Simulation summary

* BaPd2Al5 (space group Immm), (010) surface, 7.3 Å film: r²SCAN+SOC (remark: doubtful: it includes the strain energy of another functional's geometry) surface energy 1.2 J/m2
* Sc6In2O (space group Fm-3m), (111) surface, 10.3 Å film: SevenNet-l3i5 (machine-learned potential) surface energy 0.9 J/m2
* Fe2Co3 (space group R-3m), (10-11) surface, 4.2 Å film: MACE-MPA-0 (machine-learned potential) (remark: not the ground state) surface energy 2.4 J/m2
* La2Rh2In(100) surface (space group P4/mbm), 3.8 Å film: optB88-vdW (remark: doubtful: it includes the strain energy of another functional's geometry) surface energy 1.2 J/m2
* Ti3Ir2In3 (space group P-62m), (10-10) surface, 19.0 Å film: r²SCAN surface energy 1.9 J/m2
* MgPd2Ga (space group Fm-3m), (110) surface, 8.7 Å film: CHGNet 0.3.0 (machine-learned potential) surface energy 0.4 J/m2
* V8AlGe2(100) surface (space group C2/m), 10.8 Å film: HISS (remark: doubtful: it includes the strain energy of another functional's geometry) surface energy 2.4 J/m2
* La2RhAl4Ge2(100) surface (space group I4/mmm), 8.5 Å film: GGA-PBEsol surface energy 1.3 J/m2